compound & symmetry & case & method & remark & result \\
\hline
Ba2HFI2 & P-4m2 & +1.6% uniaxial strain along [110], other dimensions held & r2SCAN & - & ⟨dNN⟩ 3.006 Å; shortest bond length from F to its first coordination sphere 2.717 Å; longest F bond length in the first coordination shell 2.717 Å \\
Ca5VO6 & C2/m & ε = +2% along [010], all other strain components zero & HSE06 & not the ground state & ⟨dNN⟩ 2.319 Å; shortest bond length from V to its first coordination sphere 2.272 Å; longest V bond length in the first coordination shell 2.307 Å \\